Simulation summary

With MACE-MPA-0 (machine-learned potential), we obtain for CdZnO$_2$ (P4/mmm) (+1.2% axial strain in the [001] direction) a strain energy E$_s$ of 0.670 meV atom⁻¹ and an axial stress under uniaxial loading (tensile positive) of 1.458 GPa. With DFT (r2SCAN), we obtain for Bi$_2$ScNaO$_6$ (R3) (biaxially strained by -3% in the (0001) plane) a strain energy E$_s$ of 17.64 meV atom⁻¹ and a mean in-plane stress σ$_∥$ (positive = tensile) of -6.774 GPa. Calculations on B2AsN (P-4m2) (+1% biaxial strain in the (001) plane) with MACE-MPA-0 (machine-learned potential) (remark: doubtful: it relaxed to a cell whose proportions differ from the given one's by over 8%) yield a strain energy E$_s$ of 1.460 meV atom⁻¹ and a mean in-plane stress σ$_∥$ (positive = tensile) of 2.436 GPa. Calculations on SnCdPb$_3$S$_5$ (R3m) (+1% axial strain in the [0001] direction) with DFT (r2SCAN) yield a strain energy E$_s$ of 0.468 meV atom⁻¹ and an axial stress under uniaxial loading (tensile positive) of 0.611 GPa. With PET-OMat-S (machine-learned potential), we obtain for PtRb$_2$Se$_2$ (Immm) (biaxially strained by +3.6% in the (100) plane) a strain energy E$_s$ of 11.50 meV atom⁻¹ and a mean in-plane stress σ$_∥$ (positive = tensile) of 1.575 GPa. Calculations on Na$_2$KPO$_3$S (Cm) (biaxially strained by -0.5% in the (001) plane) with MACE-MPA-0 (machine-learned potential) yield a strain energy E$_s$ of 0.142 meV atom⁻¹ and a mean in-plane stress σ$_∥$ (positive = tensile) of -0.266 GPa. With DFT-LDA, we obtain for AlGaP$_2$ (P$\bar{4}$m2) (shear strain of +2.25% between the [100] and [001] directions) a strain energy E$_s$ of 2.040 meV atom⁻¹ and a shear stress of 1.466 GPa. Calculations on Al$_5$C$_3$N (P6$_3$mc) (+1% axial strain in the [11$\bar{2}$0] direction) with DFT (PBEsol) yield a strain energy E$_s$ of 0.988 meV atom⁻¹ and an axial stress under uniaxial loading (tensile positive) of 2.781 GPa. Calculations on Cd$_3$Ca$_2$Se$_4$Te (Cm) (uniaxial [100] strain of +2.25%, laterally clamped) with DFT (PBEsol) yield a strain energy E$_s$ of 3.614 meV atom⁻¹ and an axial stress under uniaxial loading (tensile positive) of 2.010 GPa. With GFN1-xTB (tight binding), we obtain for Ga$_2$InP$_3$ (I$\bar{4}$m2) (biaxially strained by -2.4% in the (001) plane) a strain energy E$_s$ of 8.876 meV atom⁻¹ and a mean in-plane stress σ$_∥$ (positive = tensile) of -2.590 GPa. Calculations on BeZn4S5 (I-4m2) (+2.4% biaxial strain in the (001) plane, other dimensions held) with DFT (r2SCAN) yield a strain energy E$_s$ of 11.31 meV atom⁻¹ and a mean in-plane stress σ$_∥$ (positive = tensile) of 3.882 GPa. Calculations on Al$_2$GaInN$_4$ (I$\bar{4}$2m) (biaxially strained by +1.2% in the (001) plane) with PET-OMat-S (machine-learned potential) yield a strain energy E$_s$ of 2.564 meV atom⁻¹ and a mean in-plane stress σ$_∥$ (positive = tensile) of 2.799 GPa.